Simulation summary

Crystal; Space group; Method; Result
A-site-ordered perovskite NdCu₃Ru₄O₁₂; -; r²SCAN+U; "electrons per atom (filled shells, Nd 5d) 1.2; band centre from the Fermi level (filled shells, Nd 5d) -4.97 eV; electrons per atom (filled shells, Cu 3d) 9.3; band centre from the Fermi level (filled shells, Cu 3d) -4.06 eV; electrons per atom (filled shells, Ru 4d) 6.0; band centre from the Fermi level (filled shells, Ru 4d) -3.65 eV"
B1 F5 In2; #8; r²SCAN+rVV10; calculated least direct gap 1.16 eV
Nb2Te2S; P21/m; DFT-HSE06; calculated band gap 0.00 eV
SrC8; P6/mmm; DFT-r2SCAN; "nearest neighbours (C–C) 1.43 Å; nearest neighbours (Sr–C) 2.83 Å"